Relaxed structures from a DFT study of one impact of a neutral 50 eV Ar atom on initially bare Si(100), with buckled dimers (p(2×2)), after adding 13.5 F per nm²; incident along the normal, aimed at a point 0.1 Å from the highest Si atom, on a line that passes 1.30 Å from F 0.8 Å above the top and 1.50 Å from F 0.6 Å above the top

They can include metastable forms, forms that only their symmetry keeps from distorting, and reference structures, such as a clean host or a free molecule. Many lattices were held, and may come from another functional. Learned potentials proposed many of the starting structures, and made any amorphous part.

A slab after an impact (32 F, 32 H and 112 Si atoms), relaxed in r2SCAN with the first 64 atoms held:
176
Lattice="10.8715 10.8715 0 -10.8715 10.8715 0 0 0 24.9" pbc="T T F"
H -1.903 3.509 2
H 3.515 3.532 2.007
H -0.791 4.621 2
H 4.622 4.638 2.007
H -4.622 6.233 2.007
H 0.791 6.251 2
H -3.515 7.339 2.007
H 1.903 7.362 2
H -7.338 8.945 2
H 3.533 8.945 2
H -1.92 8.968 2.007
H 8.951 8.968 2.007
H -6.227 10.056 2
H -0.814 10.074 2.007
H 4.644 10.056 2
H 10.057 10.074 2.007
H -10.057 11.669 2.007
H -4.644 11.687 2
H 0.814 11.669 2.007
H 6.227 11.687 2
H -8.951 12.775 2.007
H -3.533 12.798 2
H 1.92 12.775 2.007
H 7.338 12.798 2
H -1.903 14.381 2
H 3.515 14.404 2.007
H -0.791 15.492 2
H 4.621 15.51 2.007
H -4.622 17.105 2.007
H 0.791 17.123 2
H -3.515 18.211 2.007
H 1.903 18.234 2
Si 0 0 2.928
Si -2.718 2.718 2.928
Si 2.718 2.718 2.928
Si -5.436 5.436 2.928
Si 0 5.436 2.928
Si 5.436 5.436 2.928
Si -8.154 8.154 2.928
Si -2.718 8.154 2.928
Si 2.718 8.154 2.928
Si 8.154 8.154 2.928
Si -5.436 10.872 2.928
Si 0 10.872 2.928
Si 5.436 10.872 2.928
Si -2.718 13.589 2.928
Si 2.718 13.589 2.928
Si 0 16.307 2.928
Si -1.359 1.359 4.287
Si -4.077 4.077 4.287
Si 1.359 4.077 4.287
Si -6.795 6.795 4.287
Si -1.359 6.795 4.287
Si 4.077 6.795 4.287
Si -9.513 9.513 4.287
Si -4.077 9.513 4.287
Si 1.359 9.513 4.287
Si 6.795 9.513 4.287
Si -6.795 12.231 4.287
Si -1.359 12.231 4.287
Si 4.077 12.231 4.287
Si -4.077 14.948 4.287
Si 1.359 14.948 4.287
Si -1.359 17.666 4.287
Si 0.056 8.102 5.532
Si 2.744 5.42 5.646
Si -2.694 10.801 5.568
Si 8.157 10.864 5.632
Si -0.082 13.606 5.596
Si 5.428 13.603 5.59
Si 2.751 16.349 5.562
Si 0.027 18.978 5.621
Si -0.016 2.761 5.663
Si -2.746 5.454 5.687
Si -5.513 8.183 5.651
Si 5.409 8.187 5.683
Si -8.166 10.886 5.714
Si 2.735 10.854 5.66
Si -5.33 13.529 5.669
Si -2.713 16.329 5.729
Si -1.298 9.417 6.807
Si 1.357 6.843 6.946
Si 1.285 12.247 6.852
Si 6.768 12.267 6.931
Si -6.713 14.924 6.947
Si 4.069 14.99 6.887
Si -1.304 20.37 6.935
Si -4.198 6.806 6.992
Si -4.002 12.037 7.04
Si 1.415 17.628 6.971
Si 1.338 1.439 7.054
Si -1.326 4.149 7.078
Si 6.768 6.867 7.078
Si -6.886 9.441 7.135
Si 4.077 9.553 7.13
Si -1.315 14.941 7.112
Si 2.391 13.896 8.048
Si -2.738 8.198 8.141
Si -0.171 10.963 8.14
Si 0.684 15.688 8.06
Si 10.819 10.9 8.334
Si 8.144 13.579 8.297
Si 2.768 2.82 8.359
Si 5.345 5.484 8.376
Si 0.03 5.61 8.424
Si 2.569 8.218 8.41
Si 8.145 8.31 8.356
Si -5.435 10.768 8.429
Si 5.361 11.106 8.424
Si 5.33 16.286 8.401
Si 2.545 18.98 8.543
Si -2.284 11.882 8.751
Si -2.245 14.126 9.189
Si -3.469 9.967 9.539
Si 3.799 12.655 9.516
Si 1.869 4.666 9.587
Si 3.531 6.415 9.608
Si 7.269 10.168 9.603
Si 9.049 11.835 9.562
Si 6.781 14.882 9.641
Si -1.502 6.985 9.707
Si 1.23 9.769 9.669
Si -6.785 12.233 9.668
Si -4.223 15.162 9.924
Si 3.785 17.428 9.855
Si 1.126 20.438 9.86
Si 0.266 16.8 9.971
Si -1.632 18.006 10.09
F -1.227 14.508 10.408
Si 2.881 10.979 10.744
Si -3.022 5.664 10.825
F 1.304 1.66 10.889
Si -8.529 11.289 10.905
Si 5.255 13.735 10.938
F -4.225 6.734 11.076
Si -5.413 13.497 11.065
F 2.164 14.663 11.061
F 6.384 7.205 11.238
Si -2.109 8.835 11.197
Si 2.123 16.287 11.189
Si -3.353 16.924 11.191
F -0.528 3.521 11.268
Si -0.695 19.749 11.282
F -5.57 9.103 11.471
Si 0.775 4.383 11.611
Si -0.117 9.953 11.587
Si -6.472 7.814 11.703
F -0.365 11.536 11.672
F -4.331 12.502 11.696
Si 3.785 7.014 11.846
Si 8.071 9.973 11.81
Si 8.991 12.051 11.948
F 5.739 12.536 11.88
F 4.676 14.88 11.9
F 0.15 5.77 12.064
F -7.904 8.424 12.077
F 4.25 8.514 12.069
F 2.444 11.406 12.234
F -2.556 5.257 12.284
F -6.259 14.119 12.263
F -8.151 11.116 12.439
F 2.33 6.965 12.472
F 8.178 13.319 12.457
F -2.735 8.414 12.614
F 4.637 6.01 12.72
F -2.975 16.553 12.682
F -0.114 19.176 12.674
F -0.555 1.134 12.832
F 1.525 3.749 12.843
F -5.995 7.077 13.016
F 7.459 9.1 13.008
F 0.532 9.494 12.963
Si 1.804 16.426 13.508
F 0.274 16.047 13.663
F 2.647 15.307 14.239
F 2.05 17.794 14.246
